First-principles data

gaseous AlCl2(NSi2H6)⁺, doublet, cation of: dichloro(disilylamido)aluminium by ωB97X-D3(BJ) → zero-point energy 1.625 eV
gaseous WI5⁺, singlet, cation of: tungsten pentaiodide by ωB97X-D3(BJ) (remark: a ground state's spin is unsure; the ion may have a lower form) → zero-point energy 0.104 eV, lowest harmonic wavenumber 22 cm-1, highest harmonic wavenumber 266 cm-1
gaseous Ir(NMe2)2, name: bis(dimethylamido)iridium by ωB97X-D3(BJ) → zero-point energy 4.503 eV
gaseous TaF5(PH3), name: pentafluoro(phosphine)tantalum by ωB97X-D3(BJ) → zero-point energy 1.047 eV
gaseous SnCl2(NMe2)2⁻, doublet, anion of: dichlorobis(dimethylamido)tin by ωB97X-D3(BJ) → zero-point energy 4.495 eV
gaseous GeHI2, name: diiodogermyl radical by ωB97X-D3(BJ) → zero-point energy 0.239 eV
gaseous CuCp(NH3)⁺, doublet, cation of: ammine(cyclopentadienyl)copper by ωB97X-D3(BJ) → zero-point energy 3.260 eV
gaseous AsH2(OEt), name: ethoxyarsine by ωB97X-D3(BJ) → zero-point energy 2.367 eV
gaseous SnMe(OMe)⁺, doublet, cation of: methoxo(methyl)tin by ωB97X-D3(BJ) → zero-point energy 2.090 eV
gaseous ReF2, name: rhenium difluoride by ωB97X-D3(BJ) → zero-point energy 0.093 eV
gaseous MoCpH(CO)2⁻, doublet, anion of: dicarbonyl(cyclopentadienyl)hydridomolybdenum by ωB97X-D3(BJ) → zero-point energy 2.885 eV
gaseous RuMeF3⁻, quartet, anion of: trifluoro(methyl)ruthenium by ωB97X-D3(BJ) → zero-point energy 1.109 eV, lowest harmonic wavenumber 86 cm-1, highest harmonic wavenumber 3145 cm-1